Computed values

Er-substituted m-phase HfO₂ (P21/c) with an Er cation fraction of 6.25% and a compensating O-vacancy fraction of 1.56%, clamped to the polar phase's (001) plane at +2% biaxial strain, in its own lowest orientation, one quasi-random Hf30Er2O63 cell by HSE06 on r2SCAN+rVV10 geometries (remark: not checked against measurements) -> energy relative to the polar Pca21 film -86.0 meV per formula unit
titanium-doped HfO₂, monoclinic P21/c polymorph, 12.5% cation-site doping, clamped to the polar phase's (001) plane at 0% biaxial strain, in its own lowest orientation, one quasi-random Hf28Ti4O64 cell by DFT-PBEsol (remark: not checked against measurements) -> energy relative to the polar Pca21 film -60.5 meV per formula unit
o-HfO₂ (Pca2₁, polar) with 3.12% of O sites vacant and uncompensated, clamped to the polar phase's (001) plane at -2% biaxial strain, in its own lowest orientation, Hf32O62 cell by DFT (LDA) (remark: not checked against measurements) -> energy relative to the polar Pca21 film -19.9 meV per formula unit
monoclinic (P21/c) Hf0.5Zr0.5O2 with Ba on 3.12% of the cation sites and compensating vacancies on 1.56% of the O sites, clamped to the polar phase's (001) plane at -2% biaxial strain, in its own lowest orientation, one quasi-random Zr16Hf15BaO63 cell by DFT (LDA) (remark: not checked against measurements) -> energy relative to the polar Pca21 film -17.1 meV per formula unit
polar orthorhombic (Pca21) HfO2 with Gd on 6.25% of the cation sites and compensating vacancies on 1.56% of the O sites, clamped to the polar phase's (001) plane at +1% biaxial strain, in its own lowest orientation, one quasi-random Hf30Gd2O63 cell by DFT-PBEsol (remark: not checked against measurements) -> energy relative to the polar Pca21 film -5.3 meV per formula unit
polar orthorhombic (Pca21) Hf0.5Zr0.5O2 with La on 6.25% of the cation sites and Ta on 6.25% of the cation sites, clamped to the polar phase's (001) plane at +2% biaxial strain, in its own lowest orientation, one quasi-random Hf14Zr14La2Ta2O64 cell by HSE06 on r2SCAN+rVV10 geometries (remark: not checked against measurements) -> energy relative to the polar Pca21 film -10.4 meV per formula unit
tetragonal (P42/nmc) Hf₀.₅Zr₀.₅O₂:Zn with Zn at a cation-site fraction of 3.12% and compensating V_O at an O-site fraction of 1.56%, clamped to the polar phase's (111) plane at +2% biaxial strain, in its own lowest orientation, one quasi-random Zr16Hf15ZnO63 cell by DFT-PBEsol (remark: the same calculation in r2SCAN+rVV10 missed its lab check; the tetragonal cell is distorted, and is tetragonal only on average) -> energy relative to the polar Pca21 film 7.8 meV per formula unit
Y-substituted m-phase Hf₀.₅Zr₀.₅O₂ (P21/c) with an Y cation fraction of 12.5% and a compensating O-vacancy fraction of 3.12%, clamped to the polar phase's (001) plane at -2% biaxial strain, in its own lowest orientation, one quasi-random Hf14Zr14Y4O62 cell by HSE06 on r2SCAN+rVV10 geometries (remark: not checked against measurements) -> energy relative to the polar Pca21 film -19.9 meV per formula unit
antipolar orthorhombic (Pbca) ZrO2 with La on 6.25% of the cation sites and compensating vacancies on 1.56% of the O sites, clamped to the polar phase's (111) plane at 0% biaxial strain, in its own lowest orientation, one quasi-random Zr30La2O63 cell by DFT (r2SCAN) (remark: not checked against measurements) -> energy relative to the polar Pca21 film -2.8 meV per formula unit
Mg-substituted m-phase HfO₂ (P21/c) with a Mg cation fraction of 3.12% and a compensating O-vacancy fraction of 1.56%, clamped to the polar phase's (001) plane at +2% biaxial strain, in its own lowest orientation, one quasi-random Hf31MgO63 cell by DFT (LDA) (remark: not checked against measurements) -> energy relative to the polar Pca21 film -82.1 meV per formula unit
Y-doped antipolar orthorhombic Pbca HfO₂ with 12.5% Y on the cation sites and 3.12% charge-compensating O vacancies on the O sites, clamped to the polar phase's (111) plane at -2% biaxial strain, in its own lowest orientation, one quasi-random Hf28Y4O62 cell by DFT (r2SCAN) (remark: not checked against measurements) -> energy relative to the polar Pca21 film 4.1 meV per formula unit
Hf₀.₅Zr₀.₅O₂ in the polar orthorhombic Pca2_1 phase, clamped to the polar phase's (101) plane at -3% biaxial strain, in its own lowest orientation, one quasi-random Hf16Zr16O64 cell by DFT (r2SCAN) (remark: not checked against measurements) -> energy relative to the polar Pca21 film 0.0 meV per formula unit
polar orthorhombic ZrO₂ (space group 29) with cation-site Lu at 6.25% and compensating O vacancies on 1.56% of the O sublattice, clamped to the polar phase's (111) plane at +2% biaxial strain, in its own lowest orientation, one quasi-random Zr30Lu2O63 cell by HSE06 on r2SCAN+rVV10 geometries (remark: not checked against measurements) -> energy relative to the polar Pca21 film 0.0 meV per formula unit
tetragonal (P42/nmc) ZrO₂:In with In at a cation-site fraction of 6.25% and compensating V_O at an O-site fraction of 1.56%, clamped to the polar phase's (001) plane at 0% biaxial strain, in its own lowest orientation, one quasi-random Zr30In2O63 cell by HSE06 on r2SCAN+rVV10 geometries (remark: the same calculation in r2SCAN+rVV10 missed its lab check) -> energy relative to the polar Pca21 film 24.8 meV per formula unit
tetragonal (P42/nmc) HfO₂:Nd with Nd at a cation-site fraction of 6.25% and compensating V_O at an O-site fraction of 1.56%, clamped to the polar phase's (111) plane at 0% biaxial strain, in its own lowest orientation, one quasi-random Hf30Nd2O63 cell by DFT-PBEsol (remark: the same calculation in r2SCAN+rVV10 missed its lab check; the tetragonal cell is distorted, and is tetragonal only on average) -> energy relative to the polar Pca21 film 26.7 meV per formula unit
O-deficient, N-doped tetragonal HfO₂ (P42/nmc) with 3.12% N on anion sites and 1.56% compensating vacancies on O sites, clamped to the polar phase's (111) plane at +2% biaxial strain, in its own lowest orientation, Hf32O61N2 cell by HSE06 on r2SCAN+rVV10 geometries (remark: the same calculation in r2SCAN+rVV10 missed its lab check; the tetragonal cell is distorted, and is tetragonal only on average) -> energy relative to the polar Pca21 film 27.0 meV per formula unit
polar orthorhombic (Pca21) ZrO2 with Er on 6.25% of the cation sites and compensating vacancies on 1.56% of the O sites, clamped to the polar phase's (111) plane at 0% biaxial strain, in its own lowest orientation, one quasi-random Zr30Er2O63 cell by HSE06 on r2SCAN+rVV10 geometries (remark: not checked against measurements) -> energy relative to the polar Pca21 film 0.0 meV per formula unit
tetragonal (P42/nmc) HfO2 with Gd on 12.5% of the cation sites and compensating vacancies on 3.12% of the O sites, clamped to the polar phase's (111) plane at -2% biaxial strain, in its own lowest orientation, one quasi-random Hf28Gd4O62 cell by DFT (r2SCAN) (remark: the same calculation in r2SCAN+rVV10 missed its lab check; the tetragonal cell is distorted, and is tetragonal only on average) -> energy relative to the polar Pca21 film -21.3 meV per formula unit
Sr-doped antipolar orthorhombic Pbca ZrO₂ with 6.25% Sr on the cation sites and 3.12% charge-compensating O vacancies on the O sites, clamped to the polar phase's (001) plane at 0% biaxial strain, in its own lowest orientation, one quasi-random Zr30Sr2O62 cell by DFT-PBEsol (remark: not checked against measurements) -> energy relative to the polar Pca21 film -21.3 meV per formula unit
tetragonal (P42/nmc) ZrO₂:Ca with Ca at a cation-site fraction of 6.25% and compensating V_O at an O-site fraction of 3.12%, clamped to the polar phase's (111) plane at 0% biaxial strain, in its own lowest orientation, one quasi-random Zr30Ca2O62 cell by DFT-PBEsol (remark: the same calculation in r2SCAN+rVV10 missed its lab check; the polar phase is strongly distorted) -> energy relative to the polar Pca21 film -15.5 meV per formula unit
tetragonal (P42/nmc) ZrO2 with Be on 3.12% of the cation sites and compensating vacancies on 1.56% of the O sites, clamped to the polar phase's (111) plane at 0% biaxial strain, in its own lowest orientation, one quasi-random Zr31BeO63 cell by DFT (r2SCAN) (remark: the same calculation in r2SCAN+rVV10 missed its lab check) -> energy relative to the polar Pca21 film -1.1 meV per formula unit
tetragonal (P42/nmc) Hf₀.₅Zr₀.₅O₂:Be with Be at a cation-site fraction of 3.12% and compensating V_O at an O-site fraction of 1.56%, clamped to the polar phase's (111) plane at -2% biaxial strain, in its own lowest orientation, one quasi-random Zr16Hf15BeO63 cell by DFT (LDA) (remark: the same calculation in r2SCAN+rVV10 missed its lab check; the tetragonal cell is distorted, and is tetragonal only on average) -> energy relative to the polar Pca21 film -10.7 meV per formula unit
polar orthorhombic HfO₂ (space group 29) with cation-site La at 6.25% and compensating O vacancies on 1.56% of the O sublattice, clamped to the polar phase's (111) plane at -2% biaxial strain, in its own lowest orientation, one quasi-random Hf30La2O63 cell by DFT (LDA) (remark: not checked against measurements) -> energy relative to the polar Pca21 film 0.2 meV per formula unit
oxygen-deficient tetragonal Hf₀.₅Zr₀.₅O₂ (P42/nmc), 3.12% of O sites vacant with no charge compensation, clamped to the polar phase's (111) plane at +2% biaxial strain, in its own lowest orientation, one quasi-random Hf16Zr16O62 cell by DFT-PBEsol (remark: the same calculation in r2SCAN+rVV10 missed its lab check; the tetragonal cell is distorted, and is tetragonal only on average) -> energy relative to the polar Pca21 film 20.9 meV per formula unit
o-ZrO₂ (Pca2₁, polar) with 3.12% of O sites vacant and uncompensated, clamped to the polar phase's (111) plane at -2% biaxial strain, in its own lowest orientation, Zr32O62 cell by DFT-PBEsol (remark: not checked against measurements) -> energy relative to the polar Pca21 film 0.0 meV per formula unit
Sc-substituted m-phase HfO₂ (P21/c) with a Sc cation fraction of 12.5% and a compensating O-vacancy fraction of 3.12%, clamped to the polar phase's (111) plane at +2% biaxial strain, in its own lowest orientation, one quasi-random Hf28Sc4O62 cell by DFT (LDA) (remark: not checked against measurements) -> energy relative to the polar Pca21 film 2.6 meV per formula unit
titanium-doped Hf₀.₅Zr₀.₅O₂, monoclinic P21/c polymorph, 12.5% cation-site doping, clamped to the polar phase's (001) plane at -2% biaxial strain, in its own lowest orientation, one quasi-random Hf14Zr14Ti4O64 cell by DFT (LDA) (remark: not checked against measurements) -> energy relative to the polar Pca21 film -42.7 meV per formula unit
Lu-substituted m-phase HfO₂ (P21/c) with a Lu cation fraction of 6.25% and a compensating O-vacancy fraction of 1.56%, clamped to the polar phase's (111) plane at 0% biaxial strain, in its own lowest orientation, one quasi-random Hf30Lu2O63 cell by HSE06 on r2SCAN+rVV10 geometries (remark: not checked against measurements; the monoclinic phase is strongly distorted) -> energy relative to the polar Pca21 film 15.0 meV per formula unit
P21/c phase of ZrO₂, clamped to the polar phase's (101) plane at +2% biaxial strain, in its own lowest orientation by DFT (r2SCAN) (remark: not checked against measurements) -> energy relative to the polar Pca21 film 11.2 meV per formula unit
monoclinic (P21/c) Hf0.5Zr0.5O2 with Ga on 12.5% of the cation sites and compensating vacancies on 3.12% of the O sites, clamped to the polar phase's (001) plane at 0% biaxial strain, in its own lowest orientation, one quasi-random Hf14Zr14Ga4O62 cell by DFT-PBEsol (remark: not checked against measurements) -> energy relative to the polar Pca21 film -40.4 meV per formula unit
polar orthorhombic ZrO₂ (space group 29) with cation-site Ga at 6.25% and compensating O vacancies on 1.56% of the O sublattice, clamped to the polar phase's (001) plane at 0% biaxial strain, in its own lowest orientation, one quasi-random Zr30Ga2O63 cell by HSE06 on r2SCAN+rVV10 geometries (remark: not checked against measurements) -> energy relative to the polar Pca21 film 0.0 meV per formula unit
Ga-doped antipolar orthorhombic Pbca ZrO₂ with 12.5% Ga on the cation sites and 3.12% charge-compensating O vacancies on the O sites, clamped to the polar phase's (111) plane at 0% biaxial strain, in its own lowest orientation, one quasi-random Zr28Ga4O62 cell by DFT (LDA) (remark: not checked against measurements; the polar phase is strongly distorted) -> energy relative to the polar Pca21 film 25.8 meV per formula unit